Computed values

PBEsol predicts that Sr2Ca2FePtO8 (Amm2) has a near-Fermi-level density of states (DOS, window half-width ≈ 0.4 eV) of 0.258 states/eV per atom, a near-E_F spin polarization of -33.43 % and a maximum spin magnetic moment on a single atom of 2.914 μB.